First-principles data

The (001) facet of TaNiGe in Pnma (outermost layer Ni, subsurface Ge) was studied in DFT (r2SCAN), where its vacuum work function equals 4.62 eV.
Within DFT (r2SCAN), the (20-21) surface of ZrV6P4 in P-6m2 (ending in P over 2 P) is found to have a vacuum work function of 4.44 eV.
The (001) surface of V2S in P4/nmm (ending in S over V) was studied in r2SCAN+rVV10, where its vacuum work function equals 4.44 eV.
The (010) facet of Y2Co2In in Cmmm (outermost layer half a layer of In, subsurface Y) was studied in DFT (r2SCAN), where its vacuum work function equals 3.88 eV.
Within DFT (r2SCAN), the (001) facet of Sr2Au4Ge3Si in P-4m2 (outermost layer Sr, subsurface Au) is found to have a vacuum work function of 2.27 eV.
The (110) facet of PtSnTe in P2_13 (outermost layer 2 Te, subsurface Pt2SnTe) was studied in DFT (r2SCAN), where its vacuum work function equals 5.15 eV.
The (110) surface of DyMg in Pm-3m (ending in DyMg over DyMg) was studied in DFT (r2SCAN), where its vacuum work function equals 3.66 eV.
Within DFT (r2SCAN), the (111) facet of Li2MgIr in P-43m (outermost layer Li, subsurface Li3Mg) is found to have a vacuum work function of 3.12 eV.
The (10-11) facet of ilmenite-type AgBiO3 (outermost layer half a layer of Ag, subsurface O) was studied in DFT (r2SCAN), where its vacuum work function equals 6.40 eV.
Within DFT (r2SCAN), the (11-21) facet of Sc3Rh3GeAs2 in P-62m (outermost layer RhGe, subsurface Sc) is found to have a vacuum work function of 4.20 eV.
The (10-10) facet of NaNbS2 in P6_3/mmc (outermost layer S, subsurface NaNb) was studied in DFT (r2SCAN), where its vacuum work function equals 4.43 eV.
The (100) facet of Mg2TiRh5B2 in P4/mbm (outermost layer B, subsurface Rh) was studied in DFT (r2SCAN), where its vacuum work function equals 4.89 eV.
The (100) facet of YCu4Al8 in I4/mmm (outermost layer half a layer of Al, subsurface YAl4) was studied in DFT (r2SCAN), where its vacuum work function equals 4.07 eV.
The (100) facet of TiCuGe2 in P4/nmm (outermost layer TiCuGe2, subsurface TiCuGe2) was studied in DFT (r2SCAN), where its vacuum work function equals 4.64 eV.
Within DFT (r2SCAN), the (011) facet of TiRuSi in Ima2 (outermost layer 2 Ru, subsurface 2 Si and 2 Ti) is found to have a vacuum work function of 4.31 eV.
Within DFT (r2SCAN), the (001) surface of SrAuZn3 in I4mm (ending in Sr over Au) is found to have a vacuum work function of 2.31 eV.